{"formula": "3C-carborundum", "case": "Si vacancy, 3C polytype, charge +1, spin 1/2, about C2v symmetry, nucleus: C with 3 Si at 1.84 to 1.85 Å, with the most spin, mean of 2 alike", "xc": "PBEsol on HSE06 geometries", "remark": "a lower, rearranged state exists; the state is in doubt; may be spin-contaminated", "isotropic HFCC for ¹³C [MHz]": 72.8, "dipolar ¹³C hyperfine coupling constant T (A∥ = a_iso + 2T) [MHz]": 40.7, "Voronoi spin population of the atom [electrons]": 0.473}